* Sr₂Cu₃InO₇ (Pmmm, orthorhombic), ε_[001] = -1%, uniaxial: PBE maximum distance from In to its first-shell neighbors 2.363 Å, mean ε_trans 0.217 %
* La₂Al₃In (Pmm2, orthorhombic), biaxial ε_∥ = +2%, (001) plane: PBEsol maximum distance from In to its first-shell neighbors 2.773 Å, strain perpendicular to the (001) plane -0.954 %
* In₃AlN₄ (Pm, monoclinic), ε_[010] = -0.75%, uniaxial: PBE maximum distance from In to its first-shell neighbors 2.240 Å, mean ε_trans 0.206 %
* InSbSeTe2 (Imm2), +2.4% biaxial strain in the (001) plane: PBEsol maximum distance from In to its first-shell neighbors 3.179 Å, strain perpendicular to the (001) plane -2.186 %
* PdNi₆AgIn₄ (Pmm2, orthorhombic), biaxial ε_∥ = +1.5%, (001) plane: PBE maximum distance from In to its first-shell neighbors 3.059 Å, strain perpendicular to the (001) plane -1.276 %
* InSnO3Br (Pmmm), +0.8% biaxial strain in the (001) plane: PBEsol maximum distance from In to its first-shell neighbors 2.000 Å, strain perpendicular to the (001) plane -0.222 %
* Y₂ScInN₄ (P2/m, monoclinic), biaxial ε_∥ = -1.5%, (010) plane: PBEsol maximum distance from In to its first-shell neighbors 2.365 Å, strain perpendicular to the (010) plane 0.896 %
* Sc₂InGaO₆ (Cm, monoclinic), ε_[010] = -1.5%, uniaxial: PBE maximum distance from In to its first-shell neighbors 2.297 Å, mean ε_trans -0.601 %
* thortveitite-type In2Ge2O7 (C2/m), -2% uniaxial strain along [010]: PBEsol maximum distance from In to its first-shell neighbors 2.223 Å, mean ε_trans 0.668 %
* Cu₂InAlO₄ (C2/m, monoclinic), biaxial ε_∥ = -1%, (001) plane: PBEsol maximum distance from In to its first-shell neighbors 2.184 Å, strain perpendicular to the (001) plane 0.883 %
* InAl₃O₆ (Cm, monoclinic), biaxial ε_∥ = -1.6%, (001) plane: PBEsol maximum distance from In to its first-shell neighbors 2.105 Å, strain perpendicular to the (001) plane 1.506 %
* InB₃N₃Sb (Pmm2, orthorhombic), pressurized to 6 GPa: PBE+D3(BJ) maximum distance from In to its first-shell neighbors 2.241 Å, change in cell volume -22.70 %
* YSc2In2N5 (Imm2), -0.5% uniaxial strain along [100]: PBE maximum distance from In to its first-shell neighbors 2.438 Å, mean ε_trans 0.113 %
* In₂Sn₅ (C2/m, monoclinic), ε_[100] = +2%, uniaxial: PBE maximum distance from In to its first-shell neighbors 3.960 Å
* InTaO₄ (Cmmm, orthorhombic), biaxial ε_∥ = +2%, (100) plane: PBE maximum distance from In to its first-shell neighbors 2.346 Å, strain perpendicular to the (100) plane -0.741 %
* Mg₂HgIn₂Pb (Pm, monoclinic), biaxial ε_∥ = -1%, (010) plane: PBEsol maximum distance from In to its first-shell neighbors 3.705 Å, strain perpendicular to the (010) plane 0.906 %